Simulation summary

An O atom (bonded to 1 In and 2 Ga; 3.31 Å from the defect) at interstitial H (charge +1; as a hydroxyl; nearest metals Ga at 2.5 Å, Ga at 2.6 Å, In at 2.7 Å, Ga at 2.7 Å and In at 2.9 Å) in amorphous InGaO_x (In/Ga = 1/2) was studied in HSE06 on r2SCAN geometries (remark: such values missed their lab check; a learned potential made the glass; includes a lasting rearrangement of the glass), where its C_Q(¹⁷O) equals 5.68 MHz. oxygen interstitial embedded in the layer of an unsupported 2H-WSe2 monolayer was studied in HSE06 (remark: such sites, shapes and spins missed their lab check), where its total spin magnetization for charge state 0 equals 0.0 Bohr magnetons, its minimum O–W distance for defect charge 0 equals 1.98 angstrom, its Bader charge of the O atom in charge state 0 equals -1.23 e, its total spin magnetization for charge state -1 equals 1 Bohr magnetons, its minimum O–W distance for defect charge -1 equals 2.00 angstrom and its Bader charge of the O atom in charge state -1 equals -1.22 e. the N-for-O substitution in amorphous In-Zn oxide with 1 In to every 2 Zn (at an O site with original Zn–O bonds of 1.95 and 1.98 Å and In–O bonds of 2.17 and 2.28 Å) was studied in HSE06 (relaxed in HSE06) (remark: a learned potential made the glass; not checked against measurements, and a related check on crystals missed; the RPA puts such levels lower in energy; one site in one model), where its E_CBM - E(+1/-1) equals 0.39 eV. Within HSE06, As on Si's site next to interstitial N in diamond cubic Si in Fd-3m (charge +1, spin 1/2, about C1 symmetry, nucleus: Si with 4 Si at 2.37 to 2.46 Å, 3.3 Å from the atom with the most spin) (remark: this charge is never the stable one; the isotropic part lacks core polarization) is found to have a smallest-magnitude principal value of the ²⁹Si hyperfine tensor of -96.6 MHz, an intermediate-magnitude principal value of the ²⁹Si hyperfine tensor of -105 MHz and a silicon-29 hyperfine interaction along the principal axis of strongest coupling of -113 MHz. Within RPBE on rescaled r2SCAN geometries, a free-standing 1.24 nm thick (111) film of NiSi2 in Fm-3m (12 atomic layers, both faces Si-terminated and cut 0.78 Å above the next Ni layer, with 8 H atoms/nm² adsorbed in an ordered layer on the top face, 300 K, current along [10-1]) (remark: not checked against measurements) is found to have a Sharvin conductance per width G_Sh/W at a Fermi-level offset of -0.2 eV of 7.93 G₀/nm, a Sharvin conductance per width G_Sh/W at a Fermi-level offset of -0.1 eV of 7.53 G₀/nm, a Sharvin conductance per width G_Sh/W at a Fermi-level offset of +0.1 eV of 8.58 G₀/nm and a Sharvin conductance per width G_Sh/W at a Fermi-level offset of +0.2 eV of 8.94 G₀/nm. Within LDA, wurtzite Al0.75Sc0.25N:Hf with 6.25% cation-site substitution and 2.08% of cation sites vacant for charge compensation (cell and ions relaxed to zero stress, single Al32Sc12Hf3N48 SQS cell) (remark: the same calculation in r2SCAN+rVV10 missed its lab check) is found to have a thickness-mode electromechanical coupling coefficient kt² of 24.7 %. Within HSE06, F interstitial in amorphous In-Ga-O (In:Ga = 1:1) (fluoride when the charge is -1, F bridging Ga, Ga and In at 2.02, 2.06 and 2.40 Å respectively, Fermi level at the CB minimum, μ_F taken from ½F2) (remark: a learned potential made the glass; not checked against measurements; one site in one model) is found to have an E^f (q = -1) of -2.86 eV. Within HSE06-D3//r2SCAN+rVV10, HfCl4 adsorbed on chlorinated α-Al2O3(0001), with 5.1 terminal Cl and 5.1 bridging OH per nm² (molecular adsorbate, areal density 0.73 nm⁻²) (remark: not checked against measurements) is found to have an adsorption energy, defined as E(adsorbate/surface) − E(surface) − E(free adsorbate) of -0.51 eV. Within rev-vdW-DF2, O adatom on Mo(110) precovered with 6.2 O atoms per nm² (supercell area of 1.12 nm²) is found to have a shortest interfacial O–Mo bond, adsorbate O to surface Mo of 2.02 angstrom. An O atom (bonded to 4 In; 2.96 Å from the defect) at an O vacancy holding two H (charge 0; as two H on metals; the missing O was bonded to 4 In; nearest metals In at 2.1 Å, In at 2.2 Å, In at 2.3 Å, In at 2.3 Å and In at 3.4 Å) in In-Ga-Zn oxide (amorphous, 10:1:1 metal atomic ratio) was studied in LAK on r2SCAN geometries (remark: such values missed their lab check; a learned potential made the glass), where its C_Q(¹⁷O) equals 1.09 MHz. the Nb-for-Li substitution at a (11-20)-plane 180° domain wall in the R3c phase of LiNbO3 (Y-type domain wall, defect charge +4, position (0.25, 0.25, 0.25) referred to the paraelectric parent's rhombohedral cell, one defect per 82 Å² in the wall plane) was studied in r2SCAN on r2SCAN+rVV10 geometries (remark: not checked against measurements; uncorrected for its images' field, which can attract the wall), where its E_a for the wall step through the defect, easier direction equals 1.233 eV, its ΔE‡ of the domain-wall step through the defect, harder direction equals 1.242 eV, its E_a for domain-wall motion past the defect (overall, easy direction) equals 1.276 eV and its overall barrier to wall passage through the defect, higher-barrier direction equals 1.356 eV. F on O's site in amorphous In-Ga-Zn oxide (In:Ga:Zn = 3:1:2) (at an O site originally bonded to Zn at 1.94 Å, Ga at 1.95 Å, Zn at 2.06 Å, In at 2.24 Å, Fermi level at the conduction band minimum, against ½F2 and ½O2) was studied in HSE06 (relaxed in HSE06) (remark: a learned potential made the glass; not checked against measurements; one site in one model; may include the glass's own relaxation), where its E^f (q = +1) equals -0.59 eV. Within HISS, a nearest-neighbor H_i–C_Si pair in 4H-silicon carbide (Si(k) site, total magnetization 1 μ_B (q = 0) and 0 μ_B (q = -1)) (remark: such values missed their lab check) is found to have an emission linewidth at 0 K for hole capture by the -1 charge state of 0.35 eV. Within r2SCAN+rVV10, one Sn atom on free-standing graphene with a divacancy (where it lands) (remark: this method missed its lab check) is found to have a perpendicular distance from the mid-plane of the sheet of 1.99 angstrom. Pt on Mo's site in Mo3Si in Pm-3n was studied in r2SCAN + defect scattering theory (remark: not checked against measurements), where its dρ_0/dc (c → 0) equals 20.7 μΩ cm per at.%. the Kr–Hg pair (neutral atoms, isolated) (lowest electronic state found, unrestricted calculation) was studied in scalar-relativistic PBE0 (remark: unlike r2SCAN's), where its net number of unpaired electrons at 0.45 Å equals 2 and its net number of unpaired electrons at 0.7 Å equals 0.00. the reaction cyclo[CH2CH2CH2CH2CH2CH2]* → cyclo[CH2CH2CH2CH2CH2CH]* + H* on Al-terminated γ-TiAl(110) was studied in RPBE//rev-vdW-DF2 (remark: not checked against measurements), where its ΔE of reaction with adsorbates at infinite separation equals 0.43 eV. Li at an Ta site in a-Ta50Si20N30 (sample mean, one value per site) was studied in RPBE on r2SCAN geometries (remark: not checked against measurements; a learned potential made the glass; sites were chosen for an easy hop of the host's atom), where its impurity–vacancy binding energy with a neighboring V_Ta (positive values mean attraction) equals 0.21 eV. The band of the O-H stretch of OH bonded to two Hf (one mode per cell) at the reacting site before the step O-H* + SiMe3(NMe2) → O-SiMe3* + HNMe2 on hydroxylated m-HfO2(001) surface at a bridging OH coverage of 7.6 nm⁻² (1.1 nm² surface cell) was studied in PBEsol (remark: such values missed their lab check in r2SCAN+rVV10), where its harmonic frequency equals 3712 cm^-1. Within transition-state theory on optB88-vdW//r2SCAN+rVV10, tetraisopropoxohafnium adsorbed on a full inhibitor layer of butanethiol (bound by BuSH → C4H9* + S* + ½ H2; 2.7 per nm²) on clean W(110) surface (surface cell area 1.48 nm²) (remark: not checked against measurements; its electronic state is in doubt; with estimated vibrations) is found to have an Arrhenius desorption activation energy of the intact molecule at 250 °C of 1.22 eV, a log10(k_des/s⁻¹) for molecular desorption at 150 °C of 5.3, a log10(k_des/s⁻¹) for molecular desorption at 250 °C of 8.1 and a log10(k_des/s⁻¹) for molecular desorption at 350 °C of 10.0. Within r2SCAN + Landauer transport, the C11b MoSi2(110) / 4 atomic planes of hcp Ti(0001) / C11b MoSi2(110) junction (bottom-to-top order, 3:7:3 commensurate interface supercell (surface cells per layer), max. strain 0.6%, layer-to-layer twist of close-packed rows 19°, then 19°) (remark: this method missed its lab check on sharp joins of pure metals; an idealized interface; sensitive to the cell, as the crystal has few channels) is found to have a RA of 23.5 fΩ m², a mean probability of electron backscattering at the interface of 72.7 % and a specific Landauer conductance (per unit area) of 0.03094 ×10¹⁵ S/m². an isolated pair of neutral Mo and Ta atoms (lowest electronic state found, relative to the separate atoms) was studied in scalar-relativistic MP2 (remark: not checked against measurements; lacks spin-orbit coupling, which matters here; less sure, as one determinant describes the pair poorly), where its V(r = 2 Å) equals -2.952 eV. Within ωB97M-V/SMD//B3LYP-D4 with 12 explicit outer waters plus a DLPNO-CCSD(T) correction found without them, the ligand exchange [Hf(OH)4(H2O)2] + H2NSO3⁻ + H⁺ → [Hf(H2NSO3)(OH)3(H2O)2] + H2O in water (ligand, in any protonation state: sulfamate) (remark: not checked against measurements, and ωB97M-V/SMD's mean absolute error on binding constants is 1.8 log units) is found to have a log10 equilibrium constant (25 °C) of 4.6. An H atom (of a hydroxyl; nearest O at 0.976 and 2.00 Å; its O has In at 2.07 Å (which has 5 O), In at 2.14 Å (6 O)) at interstitial H (charge +1; as a hydroxyl; nearest metals In at 2.6 Å, Ga at 2.6 Å, In at 2.8 Å, In at 3.1 Å and In at 3.1 Å) in In-Ga-Zn oxide (amorphous, 3:2:1 metal atomic ratio) was studied in LAK on r2SCAN geometries (remark: such values missed their lab check, which had only other elements; a learned potential made the glass; includes a lasting rearrangement of the glass), where its ²H NMR quadrupolar coupling parameter C_Q equals 0.258 MHz and its electric field gradient asymmetry parameter equals 0.04.